Calculated properties

At the PET-OMat-S (machine-learned potential) level, Hf₂Pd₃Ag [P4mm, tetragonal] (remark: without LO-TO splitting) shows a highest-frequency Γ mode without LO–TO splitting of 178 cm-1.

At the DFT (PBEsol) level, Bi substituting for Sn in In2SnTe [I-42d] (1 in 8) (remark: doubtful) shows an energy of substitution of 0.05 eV.

According to evGW@r2SCAN, a neutral aluminum-on-indium antisite defect (Al_In) in InAl₃P₂As₂ [P3m1, trigonal] (72 atoms/cell) has a calculated width of the largest electronic gap close to E_F of 2.320 eV and a calculated gap between the highest occupied and lowest unoccupied levels of 2.320 eV.

At the r2SCAN+D3(BJ) level, Ta₂WTe₄S₂ [Cm, monoclinic] (remark: doubtful: the cell and its end members may not have kept one structure) shows a formation energy referenced to the C2/m phases of Ta₂WTe₆ and Ta₂WS₆ of 12.57 meV atom⁻¹.

At the HSE06 hybrid DFT level, a neutral scandium-on-tin antisite defect (Sc_Sn) (site 1 of 2) in ScPt₁₂Sn₃ [P4/mmm, tetragonal] (vs. pure elements, 32 atoms/cell) (remark: doubtful: it includes the strain energy of another functional's geometry) shows a ΔE_f of -2.66 eV.

According to DFT (PBEsol), the (100) surface of Ta6CrRu [I4/mmm] (6.7 Å film) has a surface energy σ of 2.95 J/m2.

At the DFT-LDA level, a bromine atom occupying a sulfur lattice site (Br_S) (site 1 of 4) in ZrTeS₄ [Pmn2₁, orthorhombic] (sublattice concentration 1/16) (remark: doubtful: it includes the strain energy of another functional's geometry) shows an energy of substitution of 0.16 eV.

At the HSE06 hybrid DFT level, Cd₅HgS₂Se₄ [P1, triclinic] (remark: doubtful: it includes the strain energy of another functional's geometry) shows a formation energy referenced to the Cc phases of Cd₃SSe₂ and Hg₃SSe₂ of 2.990 meV atom⁻¹.

At the HSE06 hybrid DFT level, the (112̄0) surface of Ba₂PtAl₂ [R3̄m, rhombohedral] (d_slab = 6.4 Å) shows a calculated E_gap of 0.00 eV.

According to DFT-LDA, the (0 0 1) surface of MnFe₂Pt₈ [C2/m, monoclinic] (d_slab = 11.8 Å) (remark: doubtful: it includes the strain energy of another functional's geometry) has a surface energy σ of 2.54 J/m2.

According to mBEEF, the (1 0 0) surface of Na₂CdGeO₄ [I4̄, tetragonal] (d_slab = 12.8 Å) has an electron affinity of 4.24 eV.

At the DFT (PBEsol) level, the (112̄0) surface of BaIr [P6₃/mmc, hexagonal] (d_slab = 10.5 Å) (remark: doubtful) shows a surface energy σ of 0.78 J/m2.

According to DFT-LDA, the (1 1 0) surface of Zr₃Cu₄Al₂ [C2/m, monoclinic] (d_slab = 7.6 Å) has a WF of 4.44 eV.

According to r2SCAN+rVV10, Fe2ZrO5 [Cmcm] has a maximum atom-resolved spin moment of 3.965 Bohr magnetons.

According to PET-OMat-S (machine-learned potential), a neutral V vacancy in VCr4Al [F-43m] (24-atom cell, from the pure elements) has a ΔE_f of 4.78 eV.

According to HSE06 hybrid DFT, an indium atom occupying a hafnium lattice site (In_Hf) in La₂Hf₃O₉ [I23, cubic] (sublattice concentration 1/6) (remark: doubtful: it includes the strain energy of another functional's geometry) has an energy of substitution of 8.46 eV.

At the vdW-DF3-opt2 level, Zr₆RhAl₂ [P6̄2m, hexagonal] shows a N(E) within ~0.4 eV of E_F of 1.045 states/eV per atom.

At the DFT (PBEsol) level, the (100) surface of Na4OI2 [I4/mmm] (9.3 Å film) shows an ionisation energy of 4.46 eV.

According to DFT (PBEsol), the (112̄0) surface of RbPdF₆ [R3̄m, rhombohedral] (d_slab = 3.9 Å) has a surface energy σ of 0.09 J/m2.

According to TM, a neutral Al vacancy in MnGaAlO4 [Cmcm] (28-atom cell) (remark: not the ground state) has a total magnetic moment per cell of 17 Bohr magnetons and a maximum atom-resolved spin moment of 3.991 Bohr magnetons.

According to SevenNet-0 (machine-learned potential), SrB₂PtO₆ [R3̄, rhombohedral] has an incompressibility of 106 GPa.

At the DFT-LDA level, a neutral Pt vacancy in PtAgF6 [R-3] (32-atom cell, from the pure elements) shows a ΔE_f of 6.59 eV.

According to DFT-LDA, AlGa₃Sn₄Te₄ [Pm, monoclinic] (remark: doubtful: it includes the strain energy of another functional's geometry) has a formation energy referenced to the R3̄m phases of GaSnTe and AlSnTe of -1.199 meV atom⁻¹.

According to r2SCAN+D3(BJ), a sheet of InGa₃Te₂Se₂ [Cm, monoclinic] (1L) (remark: doubtful) has an ionisation energy of 5.47 eV.

At the r2SCAN meta-GGA level, the (101̄0) surface of Fe₃As [P6₃/mmc, hexagonal] (d_slab = 13.0 Å) shows a net magnetization of 2.05 μB per atom.

At the r2SCAN+rVV10 level, a calcium atom occupying a silver lattice site (Ca_Ag) in AgNCO [P2₁/m, monoclinic] (sublattice concentration 1/8) shows a total magnetic moment per cell of 1 Bohr magnetons and a maximum atom-resolved spin moment of 0.241 Bohr magnetons.

At the vdW-DF-cx level, Y substituting for Ca in Sr2CaAu [Cmcm] (1 in 6) shows a N(E) within ~0.4 eV of E_F of 0.998 states/eV per atom.

At the r2SCAN meta-GGA level, a neutral Rh-on-Y antisite (next to 3 Mg, 12 Rh and 1 Y) in MgY3Rh8 [Cm] (36-atom cell, from the pure elements) shows a ΔE_f of 3.15 eV.

According to r2SCAN+rVV10, HfRu₆Zn [P6̄m2, hexagonal] has a N(E) within ~0.4 eV of E_F of 1.069 states/eV per atom.

At the PET-MAD-S 1.6 (machine-learned potential) level, a neutral As vacancy in Fr3As [P63/mmc] (24-atom cell, As-rich) shows a ΔE_f of 2.11 eV.

According to PBEsol+DMFT, the (1 0 0) surface of Ni₂AuCu [I4̄m2, tetragonal] (d_slab = 5.5 Å) has a largest screened d-shell local moment in the paramagnetic phase of 0.779 Bohr magnetons, a max. instantaneous d moment of 1.032 Bohr magnetons and a quasiparticle mass enhancement factor m*/m_b of 6.413.

According to MACE-MPA-0 (machine-learned potential), a molybdenum atom occupying a tantalum lattice site (Mo_Ta) in TiTaIr₂ [P4/mmm, tetragonal] (sublattice concentration 1/8) has an energy of substitution of 0.64 eV.